Ti2Co3Al (R-3m, No. 166) by BEEF-vdW -> lowest zone-center optical phonon frequency (negative if imaginary) 34.10 cm^-1
Hf3TaP4 (P3m1, No. 156) by PET-OMAD-S (machine-learned potential) -> lowest zone-center optical phonon frequency (negative if imaginary) 82.85 cm^-1